Computed values

Crystal	Space group	Functional	Result
monoclinic Sr<sub>5</sub>Au<sub>2</sub>	C2/c, no. 15	DFT-r2SCAN	DOS at the Fermi level (SOC included) 0.86 per eV per atom
tetragonal Mg<sub>2</sub>Au<sub>3</sub>In	P4/mmm, no. 123	DFT-r2SCAN	DOS at the Fermi level (SOC included) 0.27 per eV per atom
La2AgZn3Sn4	P-4m2	DFT-r2SCAN	DOS at the Fermi level (SOC included) 0.25 per eV per atom
orthorhombic Y<sub>6</sub>Co<sub>2</sub>Pt	Immm, no. 71	DFT-r2SCAN	DOS at the Fermi level (SOC included) 0.80 per eV per atom; cohesive energy with SOC 4.65 eV/atom
tetragonal La<sub>4</sub>YAu<sub>5</sub>	P4/mmm, no. 123	DFT-r2SCAN	DOS at the Fermi level (SOC included) 0.69 per eV per atom
tetragonal HfTi<sub>5</sub>Ru<sub>4</sub>	P4/mmm, no. 123	DFT-r2SCAN	DOS at the Fermi level (SOC included) 0.47 per eV per atom; cohesive energy with SOC 6.02 eV/atom
cubic Sr<sub>2</sub>Pt<sub>3</sub>O<sub>9</sub>	I23, no. 197	DFT-r2SCAN	DOS at the Fermi level (SOC included) 0.35 per eV per atom
cubic ScHfNiCu	F-43m, no. 216	DFT-r2SCAN	DOS at the Fermi level (SOC included) 0.58 per eV per atom; cohesive energy with SOC 4.93 eV/atom
ZrIr2Si2	I4/mmm	DFT-r2SCAN	DOS at the Fermi level (SOC included) 0.31 per eV per atom; cohesive energy with SOC 6.51 eV/atom
rhombohedral MgAg<sub>4</sub>Sb<sub>2</sub>	R-3m, no. 166	DFT-r2SCAN	DOS at the Fermi level (SOC included) 0.21 per eV per atom
monoclinic Pt<sub>3</sub>Te<sub>2</sub>	C2/c, no. 15	DFT-r2SCAN	DOS at the Fermi level (SOC included) 0.41 per eV per atom
Na2HfSnTe4	P2/m	r2SCAN+rVV10	DOS at the Fermi level (SOC included) 0.05 per eV per atom